Computed values

RPBE on r²SCAN geometries predicts that Ta on Nb's site in NbN (space group P-6m2) (rich limits set by the pure elements or spontaneous vacancies, ignoring other compounds) (remark: not checked against measurements) has a solution energy of Ta under Nb-rich conditions, relative to bulk Ta of 0.00 eV and a solution energy of Ta under N-rich conditions, relative to bulk Ta of -1.91 eV. HSE06 hybrid DFT predicts that interstitial H near the interface of Al2O3 on As-terminated GaAs(001) (4.4 Å into the amorphous Al2O3 from interface 1, the upper As-terminated (001) face of GaAs against Al2O3, bonded to 1 O at charge +1, bonded to 1 Al at charge -1) (remark: one site in one model; its depth differs with its charge; this method missed its lab check) has an E(+1/-1) − EV, with EV of GaAs of 0.17 eV, a trap depth below the GaAs conduction band edge, +1/-1 transition of 1.08 eV, an Et − Ev (+1/-1), a-Al2O3 of 4.08 eV and a depth of the (+1/-1) defect level below the conduction band edge of amorphous Al2O3 of 1.35 eV.